At the r²SCAN level, Al at the coincidence interface of Ir(111) with Si-terminated 3C-SiC(111) (substituting on the most open Ir site, one solute atom per 0.77 nm², matched at 4:3 surface cells, rotated by 30°, SiC strained by 1.9% and 1.9%) (remark: not checked against measurements; an idealized interface, with no sites tried inside the SiC) shows a segregation energy relative to a substitutional site in bulk Ir (negative = favorable segregation) of -0.30 eV.

At the r²SCAN level, S at the fcc Ir Σ9 (221)[11̄0] symmetric tilt GB (one Ir atom replaced by solute per 0.89 nm² of GB, 1.9 Å from the boundary plane) (remark: this method missed its lab check) shows a segregation energy relative to a substitutional site in bulk Ir (negative = favorable segregation) of -0.61 eV.